amorphous HfO2 surface bearing 6.7 OH groups per nm², (cyclopentadienyl)tris(dimethylamido)hafnium adsorbed on a full inhibitor layer of butylphosphonic acid (bound by BuPO3H2 + OH* → PC4H10O3* + H2O; 3.3 per nm²), in-plane cell area 1.19 nm² by transition-state theory on ωB97M-V//r²SCAN+rVV10 (remark: not checked against measurements; one patch of a glass that a learned potential made; with estimated vibrations) -> Arrhenius activation energy for molecular desorption (250 °C) 0.86 eV, lg(k_des/s⁻¹), molecular desorption, T = 150 °C 8.8, lg(k_des/s⁻¹), molecular desorption, T = 250 °C 10.8, lg(k_des/s⁻¹), molecular desorption, T = 350 °C 12.1
amorphous Si3N4 film surface with NH2 and NH site densities of 4.3 and 4.3 nm⁻², respectively, HfCl4 adsorbed on a full inhibitor layer of butyltrihydroxysilane (bound by Si(nBu)(OH)3 + NH2* → SiC4H11O3* + NH3; 3.4 per nm²), in-plane cell area 1.16 nm² by transition-state theory on rev-vdW-DF2//r²SCAN+rVV10 (remark: not checked against measurements; it binds more strongly between the inhibitors; one patch of a glass that a learned potential made; rates may be too high at low temperature; the slab has a lower form; with estimated vibrations) -> Arrhenius activation energy for molecular desorption (250 °C) 0.72 eV, lg(k_des/s⁻¹), molecular desorption, T = 150 °C 10.2, lg(k_des/s⁻¹), molecular desorption, T = 250 °C 11.9, lg(k_des/s⁻¹), molecular desorption, T = 350 °C 13.0
bare Co(0001), MoO2Cl2 adsorbed on a full inhibitor layer of aniline (bound by aniline → C6H6N* + ½ H2; 2.0 per nm²), 1.47 nm² cell by transition-state theory on optB88-vdW//r²SCAN+rVV10 (remark: not checked against measurements; the inhibitors move aside, over an unknown barrier; with estimated vibrations) -> Arrhenius activation energy for molecular desorption (400 °C) 1.23 eV, lg(k_des/s⁻¹), molecular desorption, T = 250 °C 5.3, lg(k_des/s⁻¹), molecular desorption, T = 400 °C 8.0, lg(k_des/s⁻¹), molecular desorption, T = 550 °C 9.6
bare W(110), HfI4 adsorbed on a full inhibitor layer of aniline (bound by aniline → C6H6N* + ½ H2; 2.0 per nm²), less one molecule per cell,, 1.48 nm² cell by transition-state theory on r²SCAN+rVV10 (remark: not checked against measurements; with estimated vibrations) -> Arrhenius activation energy for molecular desorption (250 °C) 4.56 eV, log10 of the pre-exponential for desorption of the adsorbed molecule without reaction, in s⁻¹, at 250 °C 18.8, lg(k_des/s⁻¹), molecular desorption, T = 150 °C -35.5, lg(k_des/s⁻¹), molecular desorption, T = 250 °C -25.1, lg(k_des/s⁻¹), molecular desorption, T = 350 °C -18.1
amorphous SiO2 surface bearing 4.1 OH groups per nm², dimethylbis(methylcyclopentadienyl)hafnium adsorbed on a full inhibitor layer of (dimethylamino)trimethylsilane (bound by SiMe3(NMe2) + H* → SiC3H9* + C2H7N; 2.8 per nm²), less one molecule per cell,, in-plane cell area 1.45 nm² by transition-state theory on rev-vdW-DF2//r²SCAN+rVV10 (remark: not checked against measurements; one patch of a glass that a learned potential made; the slab has a lower form; with estimated vibrations) -> Arrhenius activation energy for molecular desorption (250 °C) 0.68 eV, lg(k_des/s⁻¹), molecular desorption, T = 150 °C 10.2, lg(k_des/s⁻¹), molecular desorption, T = 250 °C 11.8, lg(k_des/s⁻¹), molecular desorption, T = 350 °C 12.8
amorphous TiO2 with 4.1 OH per nm², HfCl4 adsorbed on a full inhibitor layer of pyridine (bound by pyridine + H* → C5H6N*; 1.4 per nm²), 1.46 nm² cell by transition-state theory on optB88-vdW//r²SCAN+rVV10 (remark: not checked against measurements; one patch of a glass that a learned potential made; the reference layer relaxed to a lower form; with estimated vibrations) -> Arrhenius activation energy for molecular desorption (250 °C) 1.62 eV, lg(k_des/s⁻¹), molecular desorption, T = 150 °C -1.5, lg(k_des/s⁻¹), molecular desorption, T = 250 °C 2.2, lg(k_des/s⁻¹), molecular desorption, T = 350 °C 4.7
bare Ru(0001) slab, HfCl4 adsorbed on a full inhibitor layer of trimethoxy(propyl)silane (bound by Si(nPr)(OMe)3 → SiC6H15O3* + ½ H2; 1.9 per nm²), less one molecule per cell,, in-plane cell area 1.57 nm² by transition-state theory on rev-vdW-DF2//r²SCAN+rVV10 (remark: not checked against measurements; with estimated vibrations) -> Arrhenius activation energy for molecular desorption (250 °C) 2.70 eV, lg(k_des/s⁻¹), molecular desorption, T = 150 °C -14.5, lg(k_des/s⁻¹), molecular desorption, T = 250 °C -8.4, lg(k_des/s⁻¹), molecular desorption, T = 350 °C -4.2
m-ZrO2(-111) hydroxylated with 4.5 bridging OH nm⁻², bis(ethylcyclopentadienyl)ruthenium adsorbed on a full inhibitor layer of acetylacetone (enol) (bound by Hacac + OH* → C5H7O2* + H2O; 3.0 per nm²), in-plane cell area 1.33 nm² by transition-state theory on optB88-vdW//r²SCAN+rVV10 (remark: not checked against measurements; with estimated vibrations) -> Arrhenius activation energy for molecular desorption (250 °C) 0.77 eV, lg(k_des/s⁻¹), molecular desorption, T = 150 °C 9.1, lg(k_des/s⁻¹), molecular desorption, T = 250 °C 10.9, lg(k_des/s⁻¹), molecular desorption, T = 350 °C 12.0
amorphous Al2O3 with 7.2 OH per nm², Mo(CO)6 adsorbed on a full inhibitor layer of benzotriazole (bound by benzotriazole + OH* → C6H4N3* + H2O; 3.6 per nm²), 1.11 nm² cell by transition-state theory on ωB97M-V//r²SCAN+rVV10 (remark: not checked against measurements; one patch of a glass that a learned potential made; the slab has a lower form; with estimated vibrations) -> Arrhenius activation energy for molecular desorption (250 °C) 0.56 eV, lg(k_des/s⁻¹), molecular desorption, T = 150 °C 9.8, lg(k_des/s⁻¹), molecular desorption, T = 250 °C 11.1, lg(k_des/s⁻¹), molecular desorption, T = 350 °C 11.9
clean TiN(100), bis(ethylcyclopentadienyl)ruthenium adsorbed on a full inhibitor layer of 1,3-dimethylimidazol-2-ylidene (bound by IMe → C5H7N2* + ½ H2; 3.4 per nm²), less one molecule per cell,, in-plane cell area 1.78 nm² by transition-state theory on optB88-vdW//r²SCAN+rVV10 (remark: not checked against measurements; with estimated vibrations) -> Arrhenius activation energy for molecular desorption (250 °C) 1.05 eV, lg(k_des/s⁻¹), molecular desorption, T = 150 °C 5.7, lg(k_des/s⁻¹), molecular desorption, T = 250 °C 8.1, lg(k_des/s⁻¹), molecular desorption, T = 350 °C 9.7
wurtzite CoO(0001) with 5.7 bridging OH per nm² (a model of native cobalt oxide), H2O adsorbed on a full inhibitor layer of aniline (bound by aniline + OH* → C6H6N* + H2O; 3.6 per nm²), in-plane cell area 1.40 nm² by transition-state theory on HSE06-D3(BJ)//r²SCAN+rVV10 (remark: r2SCAN+rVV10 missed its lab check on layers' densities and losses; includes a rearrangement of the surface) -> Arrhenius activation energy for molecular desorption (250 °C) 0.82 eV, lg(k_des/s⁻¹), molecular desorption, T = 150 °C 7.3, lg(k_des/s⁻¹), molecular desorption, T = 250 °C 9.1, lg(k_des/s⁻¹), molecular desorption, T = 350 °C 10.4, lg(k_des/s⁻¹), molecular desorption, T = 450 °C 11.3
amorphous Ta2O5 with 4.7 OH per nm², H2 adsorbed on a full inhibitor layer of acetylacetone (enol) (bound by Hacac + OH* → C5H7O2* + H2O; 3.1 per nm²), 1.27 nm² cell by transition-state theory on rev-vdW-DF2//r²SCAN+rVV10 (remark: r2SCAN+rVV10 missed its lab check on layers' densities and losses; one patch of a glass that a learned potential made; the slab has a lower form) -> Arrhenius activation energy for molecular desorption (250 °C) 0.01 eV, lg(k_des/s⁻¹), molecular desorption, T = 150 °C 12.4, lg(k_des/s⁻¹), molecular desorption, T = 250 °C 12.4, lg(k_des/s⁻¹), molecular desorption, T = 350 °C 12.4, lg(k_des/s⁻¹), molecular desorption, T = 450 °C 12.4